First-principles data

Compound  Symmetry  Case  Method  Remark  Result
ScFeSi  P4/nmm  copper substituting for iron, 1/8 substitution  SevenNet-0 (machine-learned potential)  -  energy of substitution 0.51 eV
FePt2Ga  I4/mmm  neutral Ga-on-Pt antisite, 32-atom cell, from the pure elements  r²SCAN+rVV10  -  E_form 1.29 eV
CuSO4  -  neutral O vacancy (2-fold site) in a sheet, 24-atom cell  TM  doubtful  conduction band minimum below the vacuum level 6.58 eV
CaMgGe  Pnma  (100) surface, 18.5 Å film  r²SCAN  -  conduction band minimum below the vacuum level 1.81 eV